Q: What does r2SCAN meta-GGA give for Y9Mg4Co [P63/mmc]?
A: The E$_f$ is -0.09 eV/atom.

Task: estimate the rev-vdW-DF2 result for cesium hexachlorogermanate [Fm-3m, #225].
Answer: E$_f$ -1.60 eV/atom
In the lab, Cs2GeCl6 (Fm-3m) shows a formation enthalpy of -1451 kJ/mol (single crystal, 298 K).